DFT results

Q: What does transition-state theory on HSE06-D3(BJ)//r2SCAN+rVV10 give for (cyclopentadienyl)tris(dimethylamido)hafnium adsorbed on a full inhibitor layer of benzotriazole (bound by benzotriazole + OH* → C6H4N3* + H2O; 2.1 per nm²) on amorphous SiO2 with 4.1 OH per nm² (1.45 nm² cell) (remark: not checked against measurements; one patch of a glass that a learned potential made; the slab has a lower form; with estimated vibrations)?
A: The Arrhenius E_des for intact molecular desorption at 250 °C is 0.96 eV, the log10(k_des/s⁻¹) for molecular desorption at 150 °C is 7.6, the log10(k_des/s⁻¹) for molecular desorption at 250 °C is 9.8 and the log10(k_des/s⁻¹) for molecular desorption at 350 °C is 11.3.